DFT results

- Bi2SbTe4 [R-3m]: r²SCAN+rVV10 ρ_calc 7.38 g/cm3, formation energy ΔE_cp relative to the most competing phases 81 meV per atom, crystal binding energy relative to isolated atoms 2.70 eV/atom, electronic density of states at the Fermi level N(E_F) 0.47 per eV per atom
- Ca2BiTaO6 [#4]: DFT (r2SCAN) ρ_calc 6.96 g/cm3, formation energy ΔE_cp relative to the most competing phases 19 meV per atom, crystal binding energy relative to isolated atoms 5.95 eV/atom